[PBEsol] orthorhombic NiSn4 (space group Ccce, No. 68): ΔEf = -0.17 eV per atom
[PBE] CaNi4Si (space group P6/mmm): ΔEf = -0.38 eV per atom
[PBE] hexagonal HfVN2 (space group P-6m2, No. 187): ΔEf = -1.17 eV per atom
[LDA] rhombohedral ordered Ga0.5Al1.5O3 (space group R3, No. 146) (remark: doubtful: it includes the strain energy of another functional's geometry): ΔEf = -3.09 eV per atom
[PBEsol] orthorhombic AlC2N (space group Pmm2, No. 25): ΔEf = 0.34 eV per atom
[MACE-MPA-0 (machine-learned potential)] hexagonal ordered PdCuIn0.5Ga0.5 (space group P-6m2, No. 187): ΔEf = -0.29 eV per atom
[PBE+U] cubic Tl2Mn2O7 (space group Fd-3m, No. 227): ΔEf = -1.49 eV per atom
[PET-OMat-S (machine-learned potential)] tetragonal TiRuIrAl (space group P4mm, No. 99): ΔEf = -0.89 eV per atom
[PBEsol] Ag6InBi (space group Pmm2) (remark: doubtful: it includes the strain energy of another functional's geometry): ΔEf = 0.01 eV per atom
[PBE] tetragonal ordered Hf0.25Zr0.5Ti0.25Se2 (space group P-4m2, No. 115): ΔEf = -0.98 eV per atom
[r2SCAN+rVV10] orthorhombic ordered Hg0.5Cd0.5Te (space group Ima2, No. 46) (remark: doubtful: it includes the strain energy of another functional's geometry): ΔEf = -0.32 eV per atom
[PET-MAD-S 1.6 (machine-learned potential)] orthorhombic YIn3N4 (space group Pmmm, No. 47): ΔEf = -0.46 eV per atom
[PBEsol] hexagonal zirconium(III) nitride (space group P6_3/mmc, No. 194) (remark: doubtful: it includes the strain energy of another functional's geometry): ΔEf = -2.15 eV per atom [lab value: ZrN (rock-salt, Fm-3m): formation enthalpy -88 kcal/mol, or -1.91 eV/atom (298 K)]
[LAK] In5AlAs6 (space group Cm) (remark: doubtful: it includes the strain energy of another functional's geometry): ΔEf = -0.45 eV per atom
[LDA] orthorhombic ordered BiSeI0.5Cl0.5 (space group Pmn2_1, No. 31) (remark: doubtful: it includes the strain energy of another functional's geometry): ΔEf = -0.63 eV per atom
[MACE-MPA-0 (machine-learned potential)] tetragonal ordered ZrGe0.5Si0.5O4 (space group I-4, No. 82): ΔEf = -2.94 eV per atom
[MACE-MPA-0 (machine-learned potential)] rhombohedral PtAu (space group R-3m, No. 166): ΔEf = 0.03 eV per atom
[MS2] hexagonal LiGaC (space group P6_3/mmc, No. 194): ΔEf = 0.35 eV per atom
[PBE] monoclinic silicon(IV) oxide (space group Cm, No. 8): ΔEf = -2.80 eV per atom [lab value: SiO2 (trigonal, P3121): formation enthalpy -910.86 kJ/mol (298 K)]
[PBEsol] orthorhombic Na12Au2CuAgO8 (space group Amm2, No. 38) (remark: doubtful: it includes the strain energy of another functional's geometry): ΔEf = -1.09 eV per atom
[optB88-vdW] monoclinic TiRu3O8 (space group C2/m, No. 12): ΔEf = -1.90 eV per atom
[SCAN] trigonal PtSeTe (space group P3m1, No. 156) (remark: doubtful: it includes the strain energy of another functional's geometry): ΔEf = -0.50 eV per atom
[PBEsol] monoclinic Ge2Sb2Se5 (space group Cm, No. 8): ΔEf = -0.21 eV per atom
[MACE-MPA-0 (machine-learned potential)] tetragonal IrCoAl4 (space group P4/mmm, No. 123): ΔEf = -0.56 eV per atom
[r2SCAN] tetragonal MgSnS2 (space group P4mm, No. 99) (remark: doubtful: it includes the strain energy of another functional's geometry): ΔEf = -0.79 eV per atom
[PBE] PbCl2-type barium difluoride (remark: doubtful: it includes the strain energy of another functional's geometry): ΔEf = -3.86 eV per atom [lab value: BaF2 (Fm-3m): formation enthalpy -1207.1 kJ/mol (298 K)]
[PBE] tetragonal ordered Hf0.5Zr0.5O2 (space group P-4m2, No. 115) (remark: doubtful: it includes the strain energy of another functional's geometry): ΔEf = -3.47 eV per atom
[PBE] In3Ga3As5Sb (space group Pm): ΔEf = -0.23 eV per atom
[r2SCAN] K2TaNbO6 (space group Fm-3m): ΔEf = -2.85 eV per atom
[PBE] cubic ReCoCuPb (space group F-43m, No. 216): ΔEf = 0.79 eV per atom
[LDA] CdSe (space group Fm-3m): ΔEf = -0.45 eV per atom [lab value: CdSe (α, P63mc): formation enthalpy -142.6 kJ/mol (298.15 K, Knudsen/torsion effusion)]
[MACE-MPA-0 (machine-learned potential)] monoclinic SnReS4 (space group P2/m, No. 10) (remark: doubtful: it includes the strain energy of another functional's geometry): ΔEf = -0.24 eV per atom